Simulation summary

PBEsol predicts that the band of the rock of SiH2 bonded to Cl and Si (mixed with the motion of the slab's own bonds; one mode per cell) at the reacting site before the step SiH2Cl* → SiH* + HCl(g) (at two bonded surface atoms (Si-SiH2Cl and Si-H)) on otherwise H-terminated Si(110) (simulation cell of 1.3 nm²) has a harmonic wavenumber of 469 cm-1.
r2SCAN+rVV10 gives the band of the O-H stretch of OH bonded to Si (the lower in wavenumber of 2 such; one mode per cell) at the reacting site after the step Hf-O-H* + HfCl4 → Hf-O-HfCl3* + HCl (earlier: HfCl4 binds at O-H and loses Cl as HCl, then H2O replaces the grafted group's Cl with OH, releasing HCl (three times)) on hydroxylated (101) face of α-cristobalite SiO<sub>2</sub> with 4.9 OH nm⁻² present as single silanols (simulation cell of 1.6 nm²) (remark: such values missed their lab check in r2SCAN+rVV10; the product may have lower forms) a harmonic wavenumber of 3745 cm-1, an anharmonic wavenumber (Morse estimate) of 3553 cm-1 and a harmonic wavenumber with D in place of H of 2728 cm-1.